Computed values

## CdGa2GeO6 (C2/c), (001) facet, 7.9-Å-thick slab
r2SCAN meta-GGA results
electron affinity: 5.32 eV

## NbIr (P4/mmm), Pd substituting for Nb, 1 in 16
rMS-RPBEl results
density of states within about 0.4 eV of the Fermi level: 0.760 states/eV per atom

## Rb2N3I (P4/mbm), Te substituting for I, 1 in 8
DFT (PBEsol) results
net spin moment of the cell: 1 μB
largest spin moment on one atom: 0.704 μB

## Nb6WMo5 (Immm)
BEEF-vdW results
density of states within about 0.4 eV of the Fermi level: 0.706 states/eV per atom

## Pd2Si (P4/nmm), neutral Si vacancy, 24-atom cell
TASK results
density of states within about 0.4 eV of the Fermi level: 0.268 states/eV per atom

## Cs2Li3GaO4 (Ibam), Ni substituting for Li (site 2 of 2), 1 in 12
GW (G0W0 from HSE06) results
computed widest gap near the Fermi level: 2.947 eV
computed gap between filled and empty levels: 2.947 eV

## zinc-blende BeTe, Ir substitutional on Be, substituted fraction x = 1/27
r2SCAN meta-GGA results
remark: doubtful
mean distance from the doped site to its 4 nearest neighbours: 2.591 Å
change in volume per atom: 0.881 %

## MnTi3C2As2 (P3m1)
r2SCAN meta-GGA results
lattice constant a: 3.195 Å
lattice constant c: 11.56 Å